DFT results

According to r²SCAN+U, V$_{4}$CrO$_{6}$ (P1, No. 1) has a maximum magnetic moment on an individual atom of 2.40 μ_B, a saturation magnetic polarisation J$_{s}$ of 0.00 T and an energetic preference for ferromagnetism over the lowest-lying alternative ordering of -205.1 meV per magnetic atom. According to r²SCAN+U, Sr2CoMnO6 (Fm-3m) has a maximum magnetic moment on an individual atom of 2.77 μ_B, a saturation magnetic polarisation J$_{s}$ of 0.73 T, an absolute DOS spin polarization at E$_{F}$ of 34 % and an energetic preference for ferromagnetism over the lowest-lying alternative ordering of 24 meV per magnetic atom.